Simulation summary

When monoclinic Hf₀.₅Zr₀.₅O₂, space group P21/c, doped with silver (6.25% of cation sites) and containing 4.69% compensating oxygen vacancies (unstressed, disorder represented by a single Hf₁₅Zr₁₅Ag₂O₆₁ quasirandom cell) is calculated with r²SCAN, the direction-averaged clamped-strain static permittivity is 18.2, the minimum principal static dielectric constant (clamped, constant strain) is 15.6, the ε2^S (static, ε1^S ≤ ε2^S ≤ ε3^S, principal values) is 19.1 and the maximum principal value of the clamped static dielectric tensor (constant strain) is 19.9. We ran PBEsol ΔSCF on r²SCAN geometries on an O atom (bonded to 2 Hf at 2.01 to 2.04 Å and 1 Ti at 2.14 Å; 3.0 Å from the defect's centre; 2.1 Å into the monoclinic HfO2(010) from the electrode's outer plane) at Al on Hf's site (3.3 Å into the monoclinic HfO2(010) from the electrode's outer plane) in a stack of monoclinic HfO₂(010) sandwiched between TiN(001) electrodes (remark: atoms' shifts narrowly missed their lab check; one small model of the interface; the stack has a lower, rebuilt form; the shift's zero is unsure by a few tenths of an eV) and found that its O 1s core-level shift relative to the mean binding energy 3 to 5.5 Å from the metal in defect-free monoclinic HfO₂(010) is -0.48 eV, its frozen-orbital (initial-state) contribution to the O 1s BE shift relative to the mean line of defect-free monoclinic HfO₂(010) at 3–5.5 Å from the metal is -0.18 eV and its final-state part of the O 1s CLS vs. the mean line in pristine m-HfO₂(010) at 3–5.5 Å from the metal is -0.30 eV. When the band of the C-C stretch of CH bonded to two C and Pt (mixed with the bend of CH bonded to two C and Pt; the 2nd highest in wavenumber of 3 such; 2 modes per cell) at the reacting site after the step Pt(MeCp)Me3 → Pt(MeCp)Me2* + Me* on p(2×2)-O on Ru(0001) at a quarter monolayer in hcp hollows (1.0 nm² supercell) is calculated with r²SCAN+rVV10 (remark: such values missed their lab check in r2SCAN+rVV10; the product may have lower forms), the lower end of the band's harmonic frequency range is 1359 cm-1 and the harmonic wavenumber of the highest mode in the band is 1367 cm-1. When N on B's site next to O on N's site in h-BN in P63/mmc (at the measured lattice, charge 0, spin 1/2, about Cs symmetry, nucleus: N with 1 N at 1.39 Å and 2 B at 1.44 to 1.48 Å, 1.39 Å from the atom with the most spin, mean of 2 alike) is calculated with HSE06, the PAW-sphere p spin population of the atom is 0.024 electrons. When an O–O defect pair (Oᵢ–Oᵢ) in polar orthorhombic hafnium dioxide in Pca2₁ (charge -1, spin 1/2, about C1 symmetry, nucleus: Hf with 8 O at 2.03 to 2.29 Å, 4.29 Å from the atom with the most spin) is calculated with HSE06 (remark: this charge is never the stable one; the electron may be partly the host's own), the N↑ − N↓ in the atom's Voronoi cell is 0.016 electrons, the PAW-sphere p spin population of the atom is 0.002 electrons and the d-orbital spin population in the atom's PAW sphere is 0.013 electrons. When vacancy-mediated migration of In in V₂N (divanadium nitride) in P3̄1m (replacing vanadium, with a vanadium-site vacancy as its partner) is calculated with r²SCAN (remark: not checked against measurements; activation energies built on it missed their lab check), the diffusion barrier along [001] is 3.04 eV, the upper bound on the migration barrier for three-dimensional diffusion is 3.07 eV and the E_saddle,max (solute hops) − E_min (solute–vacancy pair) is 3.01 eV. When a vacancy–Y defect pair (VO–YZr) in HfZrO₄ (hafnium zirconate) in Pc (polar orthorhombic phase, Hf and Zr in alternate (001) planes, charge +2, spin 1/2, on the O site with 1 Hf and 2 Zr at a mean 2.11 Å, about C1 symmetry, nucleus: O with 2 Hf at 2.06 to 2.34 Å, 1 Zr at 2.18 Å and 1 O at 2.30 Å, 2.3 Å from the atom with the most spin) is calculated with HSE06, the PAW-sphere p spin population of the atom is 0.326 electrons. When the etch step (*Si)CH3 + H(g) → *Si• + CH4(g) (H• breaking the last C-Si back bond, from the C side; once the site has reacted with 2 H2) on 4H-SiC(000-1), with one H on each top C atom (0.98 nm² cell) is calculated with RPBE//r²SCAN+rVV10 (remark: not checked against measurements; on the hexagonally stacked one of this polytype's two terraces), the energy of adsorption before reaction (negative = favourable) is 0.06 eV. When Cd substituting for Si at the 30° Shockley partial in Si (elemental silicon) in Fd3̄m (Burgers vector 1/6⟨112⟩, line along ⟨110⟩, glide plane (111), core structure: glide set, with its core atoms paired along the line, one defect per 15.4 Å of line) is calculated with HSE06 on r²SCAN geometries (remark: the same calculation in r2SCAN missed its lab check), the defect–dislocation binding energy at midgap EF, q = 0 at the core and q = -1 in the bulk, positive for attraction is 1.19 eV, the binding energy to the dislocation in charge state 0 (positive = attractive) is 1.30 eV and the binding energy to the dislocation in charge state -1 (positive = attractive) is 0.98 eV. When a Mg–F defect pair (MgAl–FO) in θ-aluminium oxide in C2/m (charge +1, spin 1/2, on the O site with 3 Al at a mean 1.83 Å and the Al site with 6 O at a mean 1.93 Å, about C1 symmetry, nucleus: Al with 6 O at 1.87 to 1.98 Å, 1.98 Å from the atom with the most spin) is calculated with r²SCAN on HSE06 geometries (remark: HSE06, which gave the structure, may spread the hole too far), the quadrupole coupling constant CQ(²⁷Al) is 3.65 MHz and the N↑ − N↓ in the atom's Voronoi cell is -0.006 electrons. When the gas-phase dissociation CuH(vtms) → Cu(vtms) + H (vtms: vinyltrimethylsilane) is calculated with CCSD(T)//ωB97X-D3(BJ) (remark: not checked against measurements), the bond dissociation energy (BDE) at 0 K is 3.61 eV. We ran BEEF-vdW on rev-vdW-DF2 geometries on an ordered monolayer of the thiol C6H6S (R-SH → RS* + H*, R = phenyl, H* on a surface anion) on bare hexagonal La2O3(0001) (2.99 molecules per nm², 2 per cell) (remark: not checked against measurements; includes a rearrangement of the surface) and found that its grafting energy per molecule from the vapour onto the ungrafted surface (favourable when negative) is -1.08 eV. We ran rev-vdW-DF2 on r²SCAN+rVV10 geometries on the reaction Si-CH3 + CH3OH → Si-OCH3 + CH4 of one molecule with one Si-CH3 bond in amorphous SiC:H dielectric whose H atomic fraction is 42% (represented by Si₄₀C₄₄H₆₀) (at a representative 1.86 Å Si–C bond, with the attacked Si coordinated by 4 C, and the leaving C by 3 H and 1 Si at 107°, 113° and 114° to that bond) (remark: barely checked against measurements; the glass is a bond-switching model; probably about 0.2 eV too low, to judge by coupled cluster on molecules) and found that its TS energy (relative to the isolated molecule and bare glass) is 2.78 eV and its barrier height from the molecule's lowest-energy configuration adjacent to the bond is 2.42 eV. We ran r²SCAN on an O atom (bonded to 2 In and 2 Zn; 2.95 Å from the defect) at an O vacancy (charge 0; the missing O was bonded to 4 Zn; nearest metals Zn at 1.6 Å, Zn at 1.7 Å, Zn at 1.8 Å, Zn at 2.5 Å and In at 3.0 Å) in a-In-Zn-O (cation ratio In:Zn = 1:5) (remark: such values missed their lab check; a learned potential made the glass; it may ionize in a larger cell; the sign means little, as η is near 1) and found that its ¹⁷O quadrupolar coupling constant C_Q is 2.63 MHz and its quadrupole asymmetry parameter η is 0.94. When O vacancy near the amorphous Y₂O₃/amorphous SiO₂ interface (1.3 Å from interface 1 in a-SiO₂, coordinated by 2 Si and 1 Y) is calculated with HSE06 (remark: one site in one model), the net spin moment of the cell at charge 0 is 0.00 μ_B and the shortest Si–Si internuclear distance across the vacancy with defect charge q = 0 is 2.52 Å. We ran PBEsol on HSE06 geometries on Y on Al's site next to a vacancy of N in wurtzite AlN in P63mc (charge +2, spin 1/2, about Cs symmetry, nucleus: Al with 4 N at 1.88 to 1.94 Å, 2.95 Å from the atom with the most spin, mean of 2 alike) (remark: rough, as it's sensitive to the k-mesh; the isotropic part lacks core polarization) and found that its ²⁷Al isotropic hyperfine coupling constant is 14.0 MHz and its b(²⁷Al) = (A∥ − A_iso)/2 is 0.62 MHz.